DFT (PBEsol) predicts that In3AgNi [#156] has a computed energy band gap of 0.00 eV.
LAK predicts that Ba at the La position in Pd2LaGe2 [#139] (1 in 5) has a near-Fermi-level density of states (DOS, window half-width ≈ 0.4 eV) of 0.545 states/eV per atom.
PBE+D3(BJ) gives a sheet of WMoS3Se [Pm] (1 layer) (remark: doubtful) an E_vac − E_VBM of 5.84 eV.
DFT (PBEsol) predicts that H at the N position (site 1 of 3) in W3Ta2C2N3 [#156] (11.1% H) has a near-Fermi-level density of states (DOS, window half-width ≈ 0.4 eV) of 0.261 states/eV per atom.
LDA+SOC predicts that a (110) film of W (about 9 Å thick, with Ta for the outermost W) has a near-Fermi-level density of states (DOS, window half-width ≈ 0.2 eV) of 0.611 states/eV per atom.
TPSS gives ordered Sn0.5Ge0.5Se0.5Te0.5 [#99] (remark: doubtful: it includes the strain energy of another functional's geometry) an E_form of -0.27 eV atom⁻¹.
DFT (PBE) gives AlGaTi [#119] an a-axis lattice constant of 3.951 angstrom and a c of 24.37 angstrom.
rev-vdW-DF2 gives a sheet of CoSb2Te4 [R-3m] (2 layers) a net magnetic moment μ of 0.15 Bohr magnetons per atom.
DFT (PBEsol) gives the (11-20) face of CdSiP2 [#160] (7.8 Å film) a surface energy σ of 0.36 J m⁻².
DFT (PBEsol) gives the (100) face of B11 AgTi [#129] (7.2 Å film) a WF of 3.70 eV.
SevenNet-l3i5 (machine-learned potential) gives TaTiSi4 [#22] an atomic volume of 14.5 A^3/atom.
DFT (PBE) gives the (001) face of Nb2TaCN2 [#71] (4.7 Å film) an average nearest-neighbor distance ⟨d_NN⟩ of 2.145 angstrom, a slab thickness between the outermost nuclei of 3.032 angstrom and a closest atom–atom distance of 2.107 angstrom.